DFT results

| Compound | Symmetry | Case | Method | Remark | Result |
|---|---|---|---|---|---|
| AlGa4Au3Sr2 | P-4m2, #115 | - | r²SCAN | - | C44 18.4 GPa |
| Ga0.625Al0.375N/Al0.8125In0.1875N heterojunction, strained to GaN (0001) | - | - | HSE06+SOC | this method failed a lab check: barrier for holes | Ev(Al0.375Ga0.625N) - Ev(In0.1875Al0.8125N) 0.136 eV |
| 10H-silicon carbide | P3m1, #156 | electrons as charge carriers | HSE06+SOC | - | Seebeck coefficient at 900 K and a carrier concentration of 1e+18 cm⁻³ -642 μV/K; Seebeck coefficient at 900 K and a carrier concentration of 1e+19 cm⁻³ -444 μV/K; Seebeck coefficient at 900 K and a carrier concentration of 1e+20 cm⁻³ -250 μV/K; Seebeck coefficient at 900 K and a carrier concentration of 1e+21 cm⁻³ -84 μV/K |
| Co73Ge13Zr9B5 amorphous alloy | - | - | r²SCAN | a learned potential made the glass; the density missed its lab check | mean coordination by solid-angle shells 12.135; mean bond length by solid-angle shells 2.567 Å |
| AuPt3La2Ge4 | P-4m2, #115 | - | r²SCAN | - | absolute value of the nuclear quadrupole coupling constant of gold 77.3 MHz; maximum gold nuclear quadrupole resonance (NQR) frequency 38.6 MHz |
| Cr2Sr3O7 | Cmce, #64 | - | r²SCAN+U | - | average volume per atom 12.3 A^3/atom |
| rhombohedral AlBiO3 | R3c, #161 | Bi-site Sn, in the growth that favours it most | r²SCAN with HSE06 band edges | - | E_form at the VBM (q = +1) -0.49 eV |
| RuZrLi4O6 | C2, #5 | - | r²SCAN | - | mean atoms-in-molecules (AIM) charge on Li 0.90 e; mean atoms-in-molecules (AIM) charge on Zr 2.59 e; mean atoms-in-molecules (AIM) charge on Ru 1.74 e; mean atoms-in-molecules (AIM) charge on O -1.32 e |
| Sc3PbB | Pm-3m | - | HSE06+SOC | - | ni at 300 K 1.8e+20 cm⁻³ |
| CuLaRbO3 | C2/m, #12 | - | r²SCAN shifted to the HSE06 gap | - | νd 9.1 |
| Ir2CoLa6 | P2_1/c, #14 | - | r²SCAN | - | Ir-site Vzz -23.2 ×10²¹ V/m²; η of the EFG at Ir 0.03 |
| MnMg3N3 | P6_3/mmc, #194 | - | r²SCAN | - | lowest magnon propagation speed 2.3 km s⁻¹ |
| PtCoMoV | Pmmm, #47 | - | r²SCAN | - | Pt-site Vzz 8.18 ×10²¹ V/m²; η of the EFG at Pt 0.18 |
| aluminum phosphate | P2_1, #4 | - | r²SCAN | signs depend on the cell's orientation | optical-phonon contribution to the Pockels tensor element r43 0.04 pm/V; optical-phonon contribution to the Pockels tensor element r41 -0.03 pm/V |
| Na2BO3H | Pnma, #62 | at 300 K | r²SCAN | - | phonon thermal conductivity 2.7 W m⁻¹ K⁻¹; lattice thermal conductivity without isotope scattering 2.7 W m⁻¹ K⁻¹; lattice thermal conductivity at a grain size of 100 nm 2.5 W m⁻¹ K⁻¹; lattice thermal diffusivity 1.1 mm²/s; anharmonic phonon linewidth as a percentage of phonon frequency (weighted by heat capacity) 4.3 |
| RuIr3O8 | Immm | - | r²SCAN | - | Ru-site Vzz 11.6 ×10²¹ V/m² |